First-principles data

Pt6CdAg3 (space group Pm, #6) | HSE12s | volume per atom 16 A^3/atom
orthorhombic LaYO3 (space group Pnma), at 9 GPa | r2SCAN+D3(BJ)-ATM | softest optical mode frequency at q = 0 (negative if unstable) 74.55 cm⁻¹ | average high-frequency dielectric constant 4.300 | mean long-wavelength refractive index 2.074
CaCdSe2 (space group R-3m, #166) | AM05 | elastic constant C33 88.06 GPa | elastic constant C44 32.26 GPa | Voigt-Reuss-Hill Poisson ratio ν_VRH 0.284 | speed of sound (longitudinal, polycrystalline) 4.310 km/s | speed of sound (shear waves, polycrystal) 2.367 km/s | Debye temperature from elastic constants 271.9 K
AuF2 (space group Cmce), +2% uniaxial strain along [001], other dimensions held | HSE06+D3(BJ) | density of electronic states g(E) within roughly 0.2 eV on either side of the Fermi level 0.264 states/eV per atom | strain energy Es 0.801 meV per atom | σ (uniaxial, tension positive) 0.829 GPa
magnesium thiogallate (space group P-42m, #111) | PET-OMat-S (machine-learned potential) | elastic constant C44 18.54 GPa | Voigt-Reuss-Hill Poisson ratio ν_VRH 0.313 | speed of sound (longitudinal, polycrystalline) 4.789 km/s | speed of sound (shear waves, polycrystal) 2.500 km/s | Debye temperature from elastic constants 294.9 K
SrPtSi2 (space group R-3m) | PET-OMat-S (machine-learned potential) | G_VRH 23.47 GPa | polycrystalline Young's modulus (Hill) 63.99 GPa | elastic constant C11 159.0 GPa | elastic constant C12 105.8 GPa | elastic constant C13 39.00 GPa | elastic constant C33 85.22 GPa
Y2NiP (space group Amm2) | DFT-PBEsol | Voigt-Reuss-Hill Poisson ratio ν_VRH 0.256 | speed of sound (longitudinal, polycrystalline) 5.483 km/s | speed of sound (shear waves, polycrystal) 3.141 km/s | Debye temperature from elastic constants 385.3 K
tin disulfide (space group P2_1, #4) | DFT (r2SCAN) | volume per atom 30 A^3/atom
CaCuSb (space group P4/nmm) | SevenNet-l3i5 (machine-learned potential) | largest normal-mode wavenumber at the simulation cell's Brillouin-zone center 165.9 cm⁻¹
LaLu3O6 (space group Pmn2_1, #31) | DFT (r2SCAN) | Lu–neighbour distance averaged over the 6 closest atoms 2.294 Å
CaYB4 (space group P6/mmm) | DFT (r2SCAN) | density ρ 3.896 g/cc | mean distance to the closest neighbouring atom 2.173 Å | unit-cell edge length a 3.278 Å | cell length c 7.888 Å | mean bond length between the Y site and its 12 nearest neighbours 2.688 Å
barium hexafluorosilicate (space group R-3m, #166), +3% axial strain along [0001] at fixed cross-section | HSE06+BSE | binding energy of the lowest zero-momentum exciton 1.633 eV | refractive index at 589 nm including excitonic effects 1.509
Pb5SnS5Se (space group P3m1, #156), under biaxial strain of +1.2% in the (0001) plane | DFT (r2SCAN) (remark: without LO-TO splitting) | maximum zone-center phonon frequency (no LO-TO splitting) 231 cm⁻¹
germanium diphosphide (space group Pa-3, #205), pressure: 4 GPa | DFT-PBEsol | density of electronic states g(E) within roughly 0.4 eV on either side of the Fermi level 0.224 states/eV per atom
SrB2PtO6 (space group R-3), +2% biaxial strain in the (11-20) plane | r2SCAN0 | calculated minimum vertical band gap 5.169 eV
In3Pt2 (space group C2/m) | hybrid DFT (HSE06) | density of electronic states g(E) within roughly 0.4 eV on either side of the Fermi level 0.190 states/eV per atom
MgTiPd2 (space group Immm, #71) | EAM (force field) | largest normal-mode wavenumber at the simulation cell's Brillouin-zone center 326.0 cm⁻¹
AgCuCl6 (space group R-3, #148) | DFT (r2SCAN) | density ρ 3.550 g/cc | mean distance to the closest neighbouring atom 2.345 Å | unit-cell edge length a 6.178 Å | cell length c 16.31 Å | mean bond length between the Cl site and its 2 nearest neighbours 2.401 Å
delta-Al3Ni2 (space group P-3m1), -3% uniaxial strain along [11-20], other dimensions held | MACE-MPA-0 (machine-learned potential) | softest optical mode frequency at q = 0 (negative if unstable) 188.8 cm⁻¹
CdAlSbS (space group R3m) | DFT (r2SCAN) | volume per atom 27 A^3/atom
KGaGeSe2S2 (space group C2, #5) | DFT-PBEsol | ΔEf -0.7 eV/atom
ordered Hg0.75Zn0.25Te (space group R3m, #160) | vdW-DF3-opt2 | ΔEf -0.1 eV/atom
magnesium telluride (space group R-3m, #166) | vdW-DF (remark: without LO-TO splitting) | maximum zone-center phonon frequency (no LO-TO splitting) 238 cm⁻¹
BiPS (space group P1, #1) | PET-MAD-S 1.6+D3(BJ) (machine-learned potential) (remark: doubtful: the cells may differ in a second way, such as a distortion that only some of them made, so their differences needn't come from the stated change) | largest normal-mode wavenumber at the simulation cell's Brillouin-zone center 446.6 cm⁻¹
arsenic oxychloride (space group P4/nmm, #129) | SevenNet-0+D3(BJ) (machine-learned potential) | volume per atom 17 A^3/atom
LaAuAl (space group C2/m, #12) | MACE-MPA-0 (machine-learned potential) | ΔEf -0.7 eV/atom
1T-HfSe2 (space group P-3m1), -2% uniaxial strain along [0001] | r2SCAN+D3(BJ) | average transverse strain 0.129 %
ordered Cd0.75Hg0.25S0.5Te0.5 (space group P3m1, #156) | AM05 | volume per atom 30 A^3/atom
W2TiC2Si (space group Cm) | SevenNet-l3i5 (machine-learned potential) (remark: doubtful: it relaxed to a cell whose proportions differ from the given one's by over 8%) | softest optical mode frequency at q = 0 (negative if unstable) 122.9 cm⁻¹
ZnO (space group P3m1), -1.2% biaxial strain in the (0001) plane | PET-OMat-S (machine-learned potential) | softest optical mode frequency at q = 0 (negative if unstable) 57.67 cm⁻¹
Sr2BaAl (space group P4mm) | r2SCAN+SOC | ΔEf -0.1 eV/atom
MgB2SeS3 (space group Cm) | r2SCAN+D3(BJ)-ATM | calculated energy band gap 2.2 eV